Computed values

Calculations on MgSc2O4 [Fd-3m] (at 300 K) with DFT-r2SCAN yield a frequency below which heat is carried (50%) of 84 cm-1 and a frequency below which heat is carried (90%) of 219 cm-1.

With DFT-r2SCAN, we obtain for GaMgAgF6 [P-31c, #163] (at 300 kelvin) a frequency below which heat is carried (50%) of 49 cm-1 and a frequency below which heat is carried (90%) of 237 cm-1.

Calculations on Ba3Te2O9 [R-3c, #167] (at 300 kelvin) with DFT-r2SCAN yield a frequency below which heat is carried (50%) of 79 cm-1 and a frequency below which heat is carried (90%) of 354 cm-1.

With DFT-r2SCAN, we obtain for alpha-Zn3P2O8 (at 300 kelvin) a frequency below which heat is carried (50%) of 48 cm-1 and a frequency below which heat is carried (90%) of 116 cm-1.

With r2SCAN+U, we obtain for sarcopside-type Ni3P2O8 (at 600 kelvin) a frequency below which heat is carried (50%) of 74 cm-1 and a frequency below which heat is carried (90%) of 161 cm-1.

With r2SCAN+rVV10, we obtain for SnCdAsP [I212121, #24] (at 600 kelvin) a frequency below which heat is carried (50%) of 31 cm-1 and a frequency below which heat is carried (90%) of 77 cm-1.

Calculations on Ca5Si2N6 [C2/c, #15] (at 300 kelvin) with DFT-r2SCAN yield a frequency below which heat is carried (50%) of 103 cm-1 and a frequency below which heat is carried (90%) of 378 cm-1.

Calculations on BaGeTeO6 [P-31c, #163] (at 300 kelvin) with DFT-r2SCAN yield a frequency below which heat is carried (50%) of 70 cm-1 and a frequency below which heat is carried (90%) of 272 cm-1.

Calculations on K3CuS2 [R-3c] (at 300 K) with r2SCAN+rVV10 yield a frequency below which heat is carried (50%) of 34 cm-1 and a frequency below which heat is carried (90%) of 85 cm-1.

Calculations on Ga2GeO5 [Pnnm, #58] (at 600 kelvin) with DFT-r2SCAN yield a frequency below which heat is carried (50%) of 74 cm-1 and a frequency below which heat is carried (90%) of 346 cm-1.

Calculations on Mg2Ni2Ta2O9 [P-3c1] (at 300 K) with r2SCAN+U yield a frequency below which heat is carried (50%) of 66 cm-1 and a frequency below which heat is carried (90%) of 118 cm-1.

Calculations on VTaHfO6 [P42nm, #102] (at 600 kelvin) with r2SCAN+U yield a frequency below which heat is carried (50%) of 69 cm-1 and a frequency below which heat is carried (90%) of 207 cm-1.

Calculations on Al10MgO16 [R3m, #160] (at 300 kelvin) with DFT-r2SCAN yield a frequency below which heat is carried (50%) of 121 cm-1 and a frequency below which heat is carried (90%) of 220 cm-1.

Calculations on PdGd2BaO5 [P4/mbm, #127] (at 300 kelvin) with DFT-r2SCAN yield a frequency below which heat is carried (50%) of 61 cm-1 and a frequency below which heat is carried (90%) of 294 cm-1.

Calculations on HfY2S5 [Pnma, #62] (at 300 kelvin) with DFT-r2SCAN yield a frequency below which heat is carried (50%) of 46 cm-1 and a frequency below which heat is carried (90%) of 128 cm-1.

Calculations on CrMnZnS4 [Imma, #74] (at 600 kelvin) with DFT-r2SCAN yield a frequency below which heat is carried (50%) of 52 cm-1 and a frequency below which heat is carried (90%) of 140 cm-1.